[DFT-r2SCAN] Cu2.667Ag0.333AsS4 [Pmn21, no. 31], disordered solid solution: formation enthalpy = -0.26 eV/atom